Calculated properties

When Ca8AsP3Br4 (R-3m) is calculated with r2SCAN+rVV10, the electron effective mass is 0.52 m0.
We ran DFT-r2SCAN on NH5AlBP2O9 (No. 14) and found that its avg. Bader charge (N) is -1.16 e, its avg. Bader charge (H) is 0.53 e, its avg. Bader charge (Al) is 2.62 e, its avg. Bader charge (B) is 2.46 e, its avg. Bader charge (P) is 3.91 e and its avg. Bader charge (O) is -1.60 e.
When intermetallic Ni3AuGa2 (No. 123) is calculated with DFT-r2SCAN, the calculated E_gap with SO coupling is 0.00 eV.
When Li3IBr2 (No. 44) is calculated with r2SCAN+rVV10, the minimum Li–Br interatomic distance is 2.52 Å and the minimum Li–I interatomic distance is 2.72 Å.
When platinum tin telluride (Pt6SnTe2) (No. 107) is calculated with DFT-r2SCAN, the E_form is -0.23 eV atom⁻¹.
We ran DFT-r2SCAN on lithium scandium hafnium sulfide (Li3Sc2HfS6) (No. 12) and found that its 3d-projected local density of states at the Fermi level per eV per scandium atom is 0.89, its 5d-projected local density of states at the Fermi level per eV per hafnium atom is 1.03 and its 3p-projected local density of states at the Fermi level per eV per sulfur atom is 0.069.
When Sc3PtGa3Ge2 (P-62m) is calculated with DFT-r2SCAN, the average volume per atom is 17.4 Å³/atom.
When intermetallic NiCu2Zn9 (No. 2) is calculated with DFT-r2SCAN, the interband contribution to ε2 at 3 eV is 12 and the interband contribution to ε2 at 5 eV is 5.5.
We ran DFT-r2SCAN on Ag2SiS3 (No. 9) and found that its avg. Bader charge (Ag) is 0.46 e, its avg. Bader charge (Si) is 2.63 e and its avg. Bader charge (S) is -1.19 e.
When yttrium tin selenide (Y4SnSe2) (No. 63) is calculated with r2SCAN+rVV10, the number of electrons in occupied 4p states per Se atom is 4.5 and the band center ε_4p − EF of occupied Se states is -5.01 eV.
When barium palladium chromium oxide (Ba2PdCrO6) (No. 164) is calculated with DFT-r2SCAN, the average Bader volume of Ba is 23.2 Å^3, the average Bader volume of Pd is 10.6 Å^3, the average Bader volume of Cr is 6.7 Å^3 and the average Bader volume of O is 13.0 Å^3.
When intermetallic ScCoRu (No. 74) is calculated with DFT-r2SCAN, the ρλ along the worst axis is 24.3 ×10⁻¹⁶ Ω m².
When BeTl2SiTe4 (No. 121) is calculated with r2SCAN+rVV10, the density of states effective mass for electrons is 0.44 m0, the Nc at room temperature is 7.3e+18 per cm³, the ΔE to next CB is 1.22 eV, the mh is 0.57 m0, the density-of-states mass md* for holes is 1.1 m0 and the 300 K effective density of valence-band states NV is 2.8e+19 per cm³.
When lanthanum rhodium germanide (La2RhGe) (No. 38) is calculated with DFT-r2SCAN, the 5d-projected local density of states at the Fermi level per eV per lanthanum atom is 0.90, the 4f-projected local density of states at the Fermi level per eV per lanthanum atom is 0.11, the 4d-projected local density of states at the Fermi level per eV per rhodium atom is 0.49, the 4s-projected local density of states at the Fermi level per eV per germanium atom is 0.017 and the 4p-projected local density of states at the Fermi level per eV per germanium atom is 0.59.
When La2HCl3 (No. 12) is calculated with r2SCAN+rVV10, the main component Vzz of the EFG tensor at H is 0.077 ×10²¹ V/m², the electric field gradient asymmetry η at the hydrogen nucleus is 0.29, the absolute value of the nuclear quadrupole coupling constant of hydrogen is 0.0053 MHz and the highest-frequency H NQR line is 0.0044 MHz.
We ran DFT-r2SCAN on Cs2CrO4 (Pnma) and found that its calculated energy band gap is 3.49 eV.
We ran DFT-HSE06 on MnCmSe3 (No. 63) and found that its calculated energy band gap is 0.00 eV.
When manganese niobium selenide (MnNb3Se6) (No. 182) is calculated with DFT-r2SCAN, the number of electrons in occupied 3d states per Mn atom is 5.4, the band center ε_3d − EF of occupied Mn states is -3.43 eV, the number of electrons in occupied 4d states per Nb atom is 4.2, the band center ε_4d − EF of occupied Nb states is -2.69 eV, the number of electrons in occupied 4p states per Se atom is 4.4 and the band center ε_4p − EF of occupied Se states is -3.55 eV.
We ran r2SCAN+rVV10 on strontium tin telluride (Sr3SnTe4) (No. 123) and found that its density of states effective mass for electrons is 0.55 m0, its Nc at room temperature is 1e+19 per cm³, its ΔE to next CB is 0.18 eV, its mh is 0.16 m0, its density-of-states mass md* for holes is 0.78 m0 and its 300 K effective density of valence-band states NV is 1.7e+19 per cm³.
When intermetallic HfTiMnIn (No. 99) is calculated with DFT-r2SCAN, the electronic density of states at the Fermi level N(EF) is 0.55 per eV per atom.
When Cs2PtSe2O6 (No. 12) is calculated with DFT-r2SCAN, the number of electrons in occupied 5p states per Cs atom is 6.0, the centre of gravity of the occupied Cs 5p states with respect to the top of the valence band is -7.93 eV, the number of electrons in occupied 5d states per Pt atom is 8.3, the centre of gravity of the occupied Pt 5d states with respect to the top of the valence band is -1.54 eV, the number of electrons in occupied 4p states per Se atom is 2.2 and the centre of gravity of the occupied Se 4p states with respect to the top of the valence band is -5.80 eV.
We ran r2SCAN+U on strontium hafnium vanadium oxide (Sr3Hf2VO9) (No. 12) and found that its θCW is -25 K.
When barium iron rhenium oxide (Ba4FeRe2O12) (No. 12) is calculated with DFT-HSE06, the calculated minimum vertical gap between the valence and conduction bands is 1.23 eV and the calculated E_gap with SO coupling is 1.18 eV.
We ran r2SCAN+rVV10 shifted to the HSE06 gap on LaSb3Se6 (No. 11) and found that its RI at 589 nm (29° from the c axis) is 3.91, its RI at 589 nm (vibration direction 43° from a) is 4.16 and its b-axis refractive index at 589 nm is 4.46.